PBEsol predicts that CuAgCo [P3m1, trigonal] has an atomic volume of 13 Å³ per atom.